First-principles data

HSE06 gives a (100)-oriented surface of BaCoO₆Se₂ [Pnma] (outermost layer SeO₂, subsurface O, from the bulk band edges) an IP of 6.91 eV. r2SCAN predicts that a (0001)-oriented surface of C₄NZr₅ [R3̄m] (outermost layer a half-occupied layer of N, subsurface Zr) has a workfunction of 4.71 eV. HSE06 gives the (100) surface of half-Heusler TiPtGe [F-43m] (ending in half a plane of Pt over TiGe, from the bulk band edges) an IP of 4.96 eV. r²SCAN with HSE06 band edges predicts that the point defect As_{S} in MgMo₃S₄ [P1̄] (most favourable growth environment for this defect, position 2i, (x, y, z) = (0.29, 0.36, 0.64)) (remark: further charges may be stable) has an E_form at the VBM (q = -1) of 1.71 eV.